Relaxed structures from a DFT study of a Si dangling bond (backed by one Ge, one O and one Si) near the interface of SiO2 on Si0.5Ge0.5(001) strained to Si

They can include metastable forms and reference structures, such as a clean host or a free molecule. Learned potentials proposed many of the starting structures, and made any amorphous part.

A reaction's end (Ge44H8O69Si89), relaxed in HSE06:
210
Lattice="10.8886 0 0 0 10.8886 0 0.5626 0.159 30.5215" pbc="T T T"
O 2.906 8.159 0.151
O 8.409 2.691 0.272
Si 4.42 4.194 0.624
Si 1.72 7.099 0.582
Si 3.975 9.304 0.671
Si 1.395 1.093 0.766
Si 7.311 1.558 0.76
Si 7.547 7.322 0.809
Si 9.164 9.099 0.773
Si 9.452 3.822 0.875
Si 2.827 5.419 1.877
Ge 5.716 2.794 2.035
Ge 0.158 8.21 1.984
Ge 5.663 8.213 1.965
Ge 0.181 2.627 2.109
Si 8.308 5.474 2.081
Si 2.815 10.755 2.117
Si 8.297 10.829 2.118
Ge 4.225 6.769 3.329
Ge 4.223 1.371 3.363
Si 1.567 4.077 3.386
Ge 9.668 1.283 3.525
Si 6.999 4.133 3.508
Ge 9.732 6.783 3.463
Si 1.487 9.473 3.518
Si 6.908 9.557 3.495
Si 2.904 2.758 4.794
Si 2.894 8.131 4.803
Si 8.324 8.194 4.81
Si 8.343 2.748 4.851
Ge 0.197 5.372 4.859
Ge 5.553 5.423 4.858
Ge 0.144 10.809 4.939
Ge 5.545 10.891 4.878
Ge 1.563 1.374 6.229
Ge 6.987 6.817 6.23
Si 4.171 9.503 6.235
Ge 6.988 1.377 6.252
Si 4.197 4.07 6.258
Si 9.675 4.053 6.26
Ge 1.585 6.774 6.253
Si 9.618 9.485 6.291
Si 8.315 5.398 7.62
Ge 0.162 8.159 7.645
Ge 5.591 8.204 7.645
Si 2.852 10.845 7.634
Ge 0.169 2.731 7.67
Ge 5.606 2.761 7.657
Si 2.881 5.392 7.678
Si 8.297 10.853 7.664
Ge 4.195 1.352 9.018
Ge 9.658 6.76 9.035
Si 1.522 9.52 9.05
Ge 9.643 1.342 9.075
Si 1.551 4.061 9.075
Si 6.999 4.089 9.061
Ge 4.215 6.801 9.071
Si 6.957 9.539 9.068
Si 8.308 8.16 10.4
Si 2.898 2.731 10.454
Si 8.313 2.75 10.476
Ge 5.617 5.409 10.476
Ge 11.039 5.377 10.46
Si 2.861 8.204 10.456
Ge 11.035 10.832 10.479
Ge 5.559 10.885 10.455
Si 9.602 9.473 11.817
Ge 1.571 1.345 11.859
Ge 6.92 1.399 11.88
Si 4.229 4.065 11.866
Si 9.666 4.062 11.886
Ge 1.546 6.775 11.851
Ge 7.015 6.808 11.874
Si 4.171 9.568 11.859
Ge 10.962 8.113 13.213
Ge 5.587 8.24 13.197
Si 8.226 10.795 13.171
Ge 11.075 2.722 13.258
Si 2.919 5.406 13.251
Si 8.346 5.409 13.289
Si 2.87 10.879 13.328
Ge 5.563 2.79 13.375
Ge 9.61 1.242 14.496
Si 1.597 4.071 14.643
Ge 4.27 6.846 14.623
Si 1.463 9.439 14.56
Si 7.021 4.145 14.74
Si 6.916 9.534 14.666
Ge 4.174 1.39 14.825
Ge 9.641 6.776 14.76
Si 10.936 10.716 15.858
Si 8.376 2.653 15.951
Si 2.804 8.16 15.967
Ge 11.135 5.38 16.076
Ge 5.821 5.71 16.117
Si 8.256 8.228 16.076
Si 3.017 2.991 16.212
Ge 5.621 10.88 16.174
O 1.076 0.871 16.586
Si 10.079 3.605 17.224
Si 4.231 4.595 17.346
Si 7.322 1.163 17.41
Si 1.831 6.57 17.389
Si 3.981 9.595 17.354
Si 9.433 9.744 17.353
Si 0.801 2.002 17.711
O 2.292 2.652 17.696
Ge 6.944 7.177 17.778
O 3.07 5.628 17.899
O 8.417 10.925 17.896
H 3.067 10.548 18.039
O 5.026 3.964 18.617
H 9.644 4.011 18.571
O 6.82 2.012 18.709
O 1.106 7.193 18.705
O 9.997 8.943 18.667
Si 5.337 8.553 18.89
O 11.213 1.228 19.047
Si 6.33 3.402 19.374
O 7.552 4.474 19.418
Si 10.64 7.665 19.435
O 9.598 6.414 19.479
Si 8.018 6.022 19.66
O 5.932 9.85 19.723
O 4.759 7.534 20.044
Si 10.926 1.254 20.63
O 5.85 3.108 20.871
O 11.052 8.157 20.917
O 9.338 1.197 20.994
O 0.673 2.62 21.174
O 7.745 6.318 21.245
Si 5.639 10.417 21.215
O 0.705 10.794 21.243
O 4.648 0.797 21.271
O 3.26 2.979 21.506
Si 4.569 7.686 21.649
Si 4.715 2.349 21.724
O 7.042 10.902 21.823
O 1.601 4.98 21.896
Si 10.934 9.454 21.873
O 3.046 7.284 21.999
O 4.932 9.217 22.048
Si 8.594 0.264 22.101
Si 1.788 3.363 22.062
O 9.354 9.726 22.116
O 5.535 6.705 22.481
Si 7.023 6.125 22.686
Si 2.328 6.091 22.817
O 6.967 4.572 23.157
O 5.21 2.528 23.254
O 0.774 9.177 23.276
O 8.725 0.965 23.54
O 1.53 2.844 23.565
O 3.468 5.273 23.619
O 1.321 6.705 23.91
O 7.734 6.978 23.865
Si 6.187 3.503 24.1
H 1.95 3.275 24.313
Si 0.668 8.078 24.448
O 10.03 7.774 24.789
O 7.195 2.567 24.94
Si 8.094 1.227 24.992
O 5.3 4.334 25.168
Si 3.908 5.136 25.154
Si 8.592 7.233 25.212
O 7.213 10.822 25.449
O 2.705 4.273 25.822
O 4.079 6.585 25.826
O 1.403 8.624 25.757
O 9.337 1.495 25.985
O 8.729 5.818 26.005
O 7.954 8.375 26.179
O 5.448 8.851 26.207
Si 6.89 9.572 26.434
H 2.833 10.616 26.375
O 0.789 2.683 26.681
Si 4.57 7.676 26.913
Si 2.161 9.435 26.928
Si 10.175 2.237 27.135
Si 2.04 3.6 27.131
O 9.413 3.633 27.506
Si 9.019 5.215 27.479
O 3.272 8.407 27.548
O 3.181 2.685 27.812
O 5.387 4.181 27.917
O 6.897 10.187 27.94
O 5.449 6.86 28.013
O 1.089 9.921 28.039
O 1.624 4.787 28.135
O 10.243 6.094 28.109
O 10.321 1.122 28.318
O 5.4 1.488 28.301
O 7.67 5.406 28.343
Si 4.618 2.882 28.516
Si 6.084 5.487 28.599
Si 6.181 0.262 29.027
Si 0.592 5.625 29.05
Si 11.031 10.74 29.059
H 0.66 2.639 29.398
H 1.388 2.745 29.462
O 1.464 6.793 29.75
O 9.938 9.73 29.714
H 7.827 7.236 29.901
O 5.136 10.267 29.895
O 7.299 0.945 29.965
O 4.413 3.243 30.08
O 10.802 4.724 30.189
O 5.81 5.426 30.202
O 0.994 0.325 30.344
H 2.854 1.981 30.404

A reaction's end (Ge44H8O69Si89), relaxed in HSE06:
210
Lattice="10.8886 0 0 0 10.8886 0 0.5626 0.159 30.5215" pbc="T T T"
O 2.872 8.159 0.139
O 8.366 2.671 0.265
Si 4.408 4.169 0.606
Si 1.703 7.088 0.595
Si 3.941 9.313 0.638
Si 1.312 1.191 0.704
Si 7.282 1.537 0.771
Si 7.507 7.34 0.787
Si 9.137 9.1 0.754
Si 9.431 3.783 0.853
H 3.078 2.379 1.592
H 2.57 2.945 1.605
Si 2.82 5.428 1.881
Ge 5.704 2.78 2.05
Si 8.304 5.486 2.022
Ge 0.133 8.221 1.968
Ge 5.628 8.227 1.956
Si 2.803 10.832 2.035
Si 8.281 10.817 2.123
Ge 0.102 2.63 2.17
Ge 4.213 6.775 3.329
Ge 4.242 1.335 3.396
Si 1.525 4.101 3.4
Ge 9.715 6.781 3.442
Si 7.007 4.144 3.479
Si 1.481 9.523 3.455
Si 6.892 9.545 3.496
Ge 9.625 1.26 3.563
Si 2.889 2.756 4.778
Ge 5.554 5.425 4.842
Si 2.877 8.166 4.767
Si 8.312 8.184 4.802
Si 8.319 2.757 4.857
Ge 0.171 5.395 4.872
Ge 0.143 10.802 4.939
Ge 5.555 10.869 4.908
Ge 1.553 1.379 6.225
Si 4.186 4.073 6.238
Ge 1.572 6.808 6.236
Ge 6.976 6.816 6.229
Si 4.154 9.497 6.241
Ge 6.975 1.389 6.265
Si 9.659 4.059 6.264
Si 9.609 9.479 6.282
Si 8.3 5.4 7.625
Ge 0.148 8.167 7.65
Ge 5.578 8.199 7.646
Si 2.84 10.85 7.633
Ge 0.159 2.735 7.667
Ge 5.583 2.769 7.659
Si 2.871 5.409 7.653
Si 8.295 10.857 7.658
Ge 4.181 1.354 9.02
Ge 9.648 6.761 9.035
Ge 9.638 1.343 9.074
Si 1.546 4.073 9.059
Si 6.984 4.09 9.062
Ge 4.204 6.797 9.07
Si 1.511 9.526 9.051
Si 6.949 9.542 9.059
Si 2.886 2.741 10.448
Si 8.299 8.165 10.397
Si 8.303 2.751 10.473
Ge 5.606 5.411 10.478
Ge 11.034 5.379 10.456
Si 2.853 8.206 10.452
Ge 11.028 10.838 10.483
Ge 5.553 10.888 10.451
Ge 1.539 6.778 11.848
Si 9.594 9.477 11.817
Ge 1.564 1.353 11.857
Ge 6.913 1.401 11.879
Si 4.219 4.066 11.867
Si 9.659 4.064 11.881
Ge 7.007 6.813 11.871
Si 4.165 9.57 11.855
Ge 10.957 8.117 13.211
Ge 5.581 8.244 13.195
Si 8.219 10.798 13.171
Ge 11.067 2.726 13.258
Si 2.912 5.41 13.251
Si 8.34 5.412 13.284
Si 2.865 10.884 13.324
Ge 5.556 2.791 13.374
Ge 9.605 1.245 14.496
Si 1.59 4.074 14.642
Ge 4.266 6.849 14.622
Si 1.46 9.443 14.557
Si 7.017 4.148 14.736
Si 6.91 9.537 14.666
Ge 4.168 1.39 14.825
Ge 9.636 6.778 14.757
Si 8.37 2.656 15.95
Si 10.932 10.719 15.857
Si 2.802 8.165 15.966
Ge 11.129 5.384 16.075
Ge 5.817 5.712 16.115
Si 8.253 8.23 16.073
Si 3.012 2.993 16.21
Ge 5.616 10.881 16.175
O 1.072 0.873 16.587
Si 10.075 3.608 17.222
Si 4.229 4.597 17.345
Si 7.318 1.165 17.409
Si 1.829 6.573 17.385
Si 3.98 9.594 17.36
Si 9.43 9.746 17.351
Si 0.796 2.005 17.71
O 2.287 2.656 17.695
Ge 6.944 7.177 17.776
O 3.068 5.63 17.896
O 8.414 10.928 17.894
H 3.066 10.547 18.045
O 5.022 3.965 18.616
H 9.64 4.011 18.57
O 6.817 2.013 18.709
O 1.106 7.198 18.701
O 9.995 8.945 18.666
Si 5.342 8.553 18.895
O 11.209 1.234 19.048
Si 6.327 3.403 19.373
O 7.549 4.475 19.415
Si 10.64 7.668 19.432
O 9.6 6.415 19.474
Si 8.021 6.022 19.657
O 5.94 9.849 19.728
O 4.773 7.531 20.05
Si 10.932 1.257 20.633
O 5.85 3.11 20.871
O 11.057 8.158 20.914
O 9.347 1.2 21.008
O 0.683 2.623 21.174
O 7.754 6.314 21.243
Si 5.652 10.415 21.222
O 0.713 10.795 21.24
O 4.658 0.793 21.277
O 3.267 2.974 21.523
Si 4.724 2.344 21.732
Si 4.585 7.681 21.655
O 7.054 10.902 21.831
O 1.608 4.982 21.903
Si 10.946 9.454 21.871
O 3.061 7.282 22.004
Si 8.606 0.263 22.113
Si 1.794 3.364 22.069
O 4.95 9.211 22.056
O 9.366 9.725 22.121
O 5.55 6.698 22.487
Si 7.038 6.113 22.686
Si 2.341 6.091 22.823
O 6.988 4.558 23.151
O 5.231 2.517 23.259
O 0.794 9.176 23.27
O 8.742 0.955 23.556
O 1.524 2.848 23.571
O 3.481 5.264 23.617
O 1.347 6.712 23.924
O 7.752 6.956 23.869
Si 6.209 3.494 24.102
H 1.953 3.274 24.317
Si 0.683 8.085 24.449
O 10.042 7.777 24.777
O 7.217 2.562 24.948
Si 8.108 1.214 25.008
O 5.323 4.335 25.161
Si 3.924 5.125 25.151
Si 8.612 7.225 25.211
O 7.214 10.812 25.449
O 2.726 4.247 25.813
O 4.078 6.574 25.826
O 1.397 8.645 25.765
O 9.345 1.456 26.017
O 8.773 5.823 26.019
O 7.962 8.363 26.171
O 5.451 8.839 26.21
Si 6.897 9.556 26.43
H 2.84 10.621 26.402
O 0.799 2.667 26.681
Si 4.568 7.666 26.914
Si 2.161 9.439 26.944
Si 10.187 2.229 27.148
Si 2.071 3.559 27.118
O 9.405 3.615 27.491
Si 9.028 5.197 27.49
O 3.269 8.397 27.548
O 3.208 2.63 27.78
O 5.388 4.169 27.891
O 6.921 10.161 27.939
O 5.446 6.847 28.011
O 1.668 4.729 28.142
O 1.094 9.926 28.064
O 10.256 6.031 28.17
O 5.441 1.469 28.261
O 7.668 5.394 28.335
O 10.367 1.164 28.364
Si 4.641 2.852 28.484
Si 6.082 5.47 28.585
Si 6.184 0.235 29.01
Si 0.62 5.524 29.071
Si 11.018 10.739 29.075
O 9.904 9.727 29.691
O 1.444 6.71 29.793
O 5.11 10.24 29.844
H 7.777 7.262 29.88
O 7.274 0.903 29.988
O 4.449 3.196 30.049
O 10.897 4.5 30.144
H 2.493 2.172 30.185
O 5.804 5.399 30.188
O 0.933 0.296 30.399
